DFT results

RbSnInCl₆ (No. 149) by HSE06 -> formation enthalpy -1.39 eV/atom
U₂Ir₂Tl (No. 127) by r2SCAN (remark: doubtful) -> formation enthalpy -0.50 eV/atom
ScNiSn (No. 62) by GAM (remark: doubtful: it includes the strain energy of another functional's geometry) -> formation enthalpy -0.46 eV/atom
Ni₅As₂ (No. 72) by SevenNet-0 (machine-learned potential) -> formation enthalpy -0.27 eV/atom; vs measured: Ni5As2 (P63cm): formation enthalpy -251.1 kJ/mol (single crystal, 298.15 K)
Ge₅S₂Se₂Te (No. 8) by LDA (remark: doubtful: it includes the strain energy of another functional's geometry) -> formation enthalpy -0.24 eV/atom
Sc₅CuSe₅S₃ (No. 8) by mBEEF (remark: doubtful: it includes the strain energy of another functional's geometry) -> formation enthalpy -1.74 eV/atom
Sr₃Al₂SnO₉ (No. 164) by PBEsol -> formation enthalpy -2.55 eV/atom
Rh₆CoNiAl₈ (No. 139) by LDA (remark: doubtful: it includes the strain energy of another functional's geometry) -> formation enthalpy -1.00 eV/atom